Simulation summary

At the r²SCAN+D3(BJ) level, NbPtS<sub>6</sub>Sn (space group P3m1) shows a formation energy from the elements of -0.76 eV per atom.